Simulation summary

HSE06 on r2SCAN+rVV10 geometries predicts that the (10-10) 180° domain wall in wurtzite InN (zigzag IDB*) (remark: not checked against measurements; small changes of the gap are unreliable) has a calculated E_gap (of a single domain, on the supercell's k-mesh) of 0.7 eV, a calculated E_gap (with the walls, on the supercell's k-mesh) of 0.8 eV, an upward shift of the valence band top from its single-domain position of 0.00 eV and a conduction band offset relative to a single domain of 0.03 eV.
DFT-r2SCAN predicts that Si on C's site near the interface of SiO2 on the polar faces of 4H-SiC (0.4 Å into the 4H-SiC from interface 2, the C face, (000-1), of 4H-SiC against SiO2, at a site bonded to 4 Si) (remark: one site in one model; includes a wider rearrangement of the stack; the same calculation in HSE06 missed its lab check) has an effective U for charge state +1 of 1.65 eV.
DFT-r2SCAN gives a near-interface O vacancy in a-Al2O3/β-Ga2O3(-201) (1.1 Å into the β-Ga2O3 from interface 1, total charge +1, reaction: H in the O vacancy → the vacancy + H on a nearby anion) (remark: one path at one site in one model; the products have a lower arrangement; not checked against measurements) an energy of the transition state relative to the final state of 0.32 eV and a ΔE_rxn of 1.21 eV.
LAK on r2SCAN geometries predicts that a Zn atom (bonded to 4 O; 3.83 Å from the defect) at interstitial H (charge +1; as a hydroxyl; nearest metals Zn at 2.5 Å, Zn at 2.5 Å, Zn at 2.6 Å, Zn at 2.6 Å and Zn at 2.6 Å) in a-InZnO (In:Zn = 1:3) (remark: such values missed their lab check; a learned potential made the glass; includes a lasting rearrangement of the glass) has a QCC C_Q for Zn-67 of 13.9 MHz.
r2SCAN+rVV10 gives tetragonal Hf0.5Zr0.5O2:Si (P42/nmc, Si at 6.25% of cations) (lattice-matched to the polar phase's (111) plane under +1% biaxial strain, own minimum-energy orientation, cation disorder from a single Hf15Zr15Si2O64 SQS) (remark: not checked against measurements; the tetragonal cell is distorted, and is tetragonal only on average) an average ion-clamped dielectric constant ε∞ of 4.78.
transition-state theory on r2SCAN+rVV10 predicts that Mo(CO)6 adsorbed on TiN(111) ending in a complete oxygen layer at the would-be nitrogen sites, with every third O atom bonded to H (0.93 nm² supercell) (remark: not checked against measurements) has an activation energy for molecular desorption from the Arrhenius equation at 250 °C of 0.41 eV, a log10 of the prefactor of molecular desorption in s⁻¹ at 250 °C of 16.8, a decadic logarithm of the molecular desorption rate constant in s⁻¹ at 150 °C of 11.9 and a decadic logarithm of the molecular desorption rate constant in s⁻¹ at 250 °C of 12.9.
rev-vdW-DF2 gives the band of the symmetric N-H stretch of weakly hydrogen-bonded NH2 bonded to Si (2 modes per cell) at the reacting site before the step N-H* + SiMe3Cl → N-SiMe3* + HCl on β-Si3N4(0001) surface terminated with 6.0 NH2 and 6.0 NH per nm² (cell area 1.5 nm²) (remark: not checked against measurements) an infrared intensity per cell for polarization perpendicular to the surface of 0.0 km/mol.
LDA on r2SCAN+rVV10 geometries predicts that a short-circuited SrVO3(001)/ZrO2(001)/SrVO3(001) capacitor with a polar Pca2_1 film and SrO-terminated electrodes (8 cation planes thick, cubic perovskite SrVO3 strained to fit the film, abrupt single-domain model, polarization counted from cubic fluorite) (remark: the same calculation in HSE06 missed its lab check; the electrode is strained by up to 6.3%; sensitive to spin) has a conduction-band offset from the electrode Fermi level (P away from the interface) of 1.33 eV, an electron Schottky barrier height with polarization pointing toward the interface of 1.55 eV, an EF − EV at the interface that the polarisation points away from of 2.46 eV and a φBp at the interface where P points from the film into the electrode of 2.24 eV.